Calculated properties

α-cristobalite SiO2(101) with 4.9 single silanols per nm², C atom (in C12H21O5Ti; bonded to 3 H and C; C-C 1.51 Å; one of 4 alike) of the adsorbed product of the step O-Ti(C5Me5)(OMe)2* + O3 → O-Ti(OMe)2(C5Me5O3)* (earlier: Ti(C5Me5)(OMe)3 binds at O-H and loses OMe as MeOH), coverage 0.61 per nm²
functional: PBEsol ΔSCF on r2SCAN+rVV10 geometries
remark: not checked against measurements; the product may have lower forms
core-level C 1s binding-energy shift (relative to C bonded to 3 H and C in gaseous Ti(C5Me5)(OMe)3): -0.15 eV

β-Si3N4(0001) with 6.0 NH2 and 6.0 NH per nm², C atom (in a molecule with no bond to the surface; bonded to 3 H and C; one of 3 alike) of intact adsorbed dicobalt hexacarbonyl tert-butylacetylene, coverage 0.67 per nm²
functional: PBEsol ΔSCF on r2SCAN+rVV10 geometries
remark: not checked against measurements
core-level C 1s binding-energy shift (relative to C bonded to 3 H and C in gaseous CCTBA): -0.98 eV

bare, unpassivated (-111) surface of the monoclinic polymorph of HfO2, C atom (in C9H17N2Zr; bonded to 3 H and N; 1.7 Å above the adsorbate-free surface's top heavy atom; one of 3 alike) of the adsorbed product of the step ZrCp(NMe2)3 → Zr(C5H5)(NMe2)2* + NMe2*, adsorbed at an areal density of 0.76/nm²
functional: PBEsol ΔSCF on r2SCAN+rVV10 geometries
remark: not checked against measurements; the product may have lower forms
C 1s core-level shift relative to C bonded to 3 H and N in gas-phase ZrCp(NMe2)3: -0.16 eV